ZrO2 in P42/nmc, (100) surface, 3.6 Å film; PBE (remark: doubtful: it includes the strain energy of another functional's geometry); E$_{surf}$ 0.8 J/m^2; vs expt.: ZrO2 (tetragonal, P42/nmc): mean surface energy 0.9 J/m² (nanostructure, surface enthalpy, nanocrystalline samples, area from XRD crystallite size, oxide melt solution calorimetry)
Ca$_2$N (dicalcium nitride) in R$\bar{3}$m, (11$\bar{2}$0) slab, 3.6 Å thick; PET-MAD-S 1.6 (machine-learned potential); E$_{surf}$ 0.7 J/m^2
CsKSnCl$_6$(110) surface in F$\bar{4}$3m, 3.7 Å thick; PET-OMAD-S (machine-learned potential); E$_{surf}$ 0.1 J/m^2
rock-salt YS in Fm-3m, (001) surface, 5.5 Å film; PET-OMat-S (machine-learned potential); E$_{surf}$ 0.5 J/m^2
HfO$_2$ (hafnium oxide) in P2$_1$2$_1$2, (010) slab, 7.7 Å thick; PET-MAD-S 1.6 (machine-learned potential); E$_{surf}$ 2.9 J/m^2
Sr$_2$CN$_2$Cl$_2$(010) surface in C2/m, 8.5 Å thick; PET-OMat-S (machine-learned potential); E$_{surf}$ 0.4 J/m^2
Ti$_3$CN$_2$(010) surface in Immm, 4.2 Å thick; PBEsol; E$_{surf}$ 1.7 J/m^2
KAlMo$_2$O$_8$ (potassium aluminum molybdate) in P$\bar{3}$m1, (10$\bar{1}$0) slab, 9.7 Å thick; r2SCAN; E$_{surf}$ 2.2 J/m^2
AgCuIn$_6$(110) surface in C2/m, 3.9 Å thick; r2SCAN (remark: doubtful: it includes the strain energy of another functional's geometry); E$_{surf}$ 0.5 J/m^2
ordered In$_{0.5}$Ga$_{0.5}$As(11$\bar{2}$0) surface in P3m1, 4.1 Å thick; PBEsol; E$_{surf}$ 0.4 J/m^2
ordered W$_{0.5}$Mo$_{0.5}$(001) surface in Imma, 17.8 Å thick; PBEsol; E$_{surf}$ 3.3 J/m^2
Hg$_2$In(100) surface in I4/mmm, 3.7 Å thick; LDA (VWN) (remark: doubtful: it includes the strain energy of another functional's geometry); E$_{surf}$ 0.6 J/m^2
trigonal lithium niobate(11$\bar{2}$0) surface, 5.1 Å thick; SevenNet-l3i5 (machine-learned potential); E$_{surf}$ 0.8 J/m^2
CoCuSi$_2$(010) surface in Pmc2$_1$, 5.8 Å thick; LDA (remark: doubtful: it includes the strain energy of another functional's geometry); E$_{surf}$ 2.1 J/m^2
Cr$_2$In(110) surface in I4/mmm, 6.4 Å thick; r²SCAN+rVV10 (remark: doubtful: it includes the strain energy of another functional's geometry); E$_{surf}$ 1.9 J/m^2
CuAu-type NiPt(110) surface, 5.8 Å thick; LDA (VWN) (remark: doubtful: it includes the strain energy of another functional's geometry); E$_{surf}$ 2.7 J/m^2
L21 VMn$_2$Al(110) surface, 8.1 Å thick; PBEsol (remark: doubtful); E$_{surf}$ 2.7 J/m^2
ZrTiN2 in P4/mmm, (110) surface, 11.1 Å film; PBEsol; E$_{surf}$ 1.5 J/m^2
NiCuIn(11$\bar{2}$0) surface in P3m1, 8.4 Å thick; PET-OMat-S (machine-learned potential); E$_{surf}$ 1.0 J/m^2
ordered Cd$_{0.25}$Zn$_{0.75}$S$_{0.5}$Se$_{0.5}$(11$\bar{2}$0) surface in P3m1, 6.0 Å thick; PBE; E$_{surf}$ 0.3 J/m^2
TaWO$_4$(100) surface in Cmmm, 10.5 Å thick; PET-MAD-S 1.6 (machine-learned potential); E$_{surf}$ 1.7 J/m^2
Ni$_2$In$_3$(10$\bar{1}$0) surface in P$\bar{3}$m1, 3.8 Å thick; PBEsol; E$_{surf}$ 1.4 J/m^2
zinc-blende ZnS in F-43m, (110) surface, 5.7 Å film; PBE+D3(BJ); E$_{surf}$ 0.7 J/m^2
Sr$_2$FeO$_3$Cl(100) surface in P4/nmm, 7.7 Å thick; MACE-MPA-0 (machine-learned potential) (remark: not the ground state); E$_{surf}$ 0.7 J/m^2
anti-CdI2-type Ti2O in P-3m1, (11-20) surface, 6.0 Å film; SevenNet-l3i5 (machine-learned potential); E$_{surf}$ 1.3 J/m^2
CuSe$_2$ (copper diselenide) in Pnnm, (010) slab, 12.2 Å thick; PBE (remark: doubtful: it includes the strain energy of another functional's geometry); E$_{surf}$ 0.1 J/m^2
Mg$_2$ZnO$_3$(010) surface in Immm, 4.3 Å thick; SevenNet-l3i5 (machine-learned potential); E$_{surf}$ 0.8 J/m^2
NaCrSe2 in R-3m, (11-20) surface, 7.6 Å film; PBE; E$_{surf}$ 0.6 J/m^2
ordered Cd$_{0.5}$Zn$_{0.5}$S$_{0.5}$Se$_{0.5}$(11$\bar{2}$0) surface in P3m1, 6.0 Å thick; PET-OMat-S (machine-learned potential); E$_{surf}$ 0.2 J/m^2
TaNbSe$_3$(010) surface in P2$_1$/m, 3.4 Å thick; PBE; E$_{surf}$ 0.6 J/m^2
LaMn2Ge2 in I4/mmm, (101) surface, 11.4 Å film; PBEsol (remark: doubtful: it includes the strain energy of another functional's geometry); E$_{surf}$ 1.7 J/m^2
VMoNi$_4$(110) surface in C2/m, 9.8 Å thick; PBE; E$_{surf}$ 2.8 J/m^2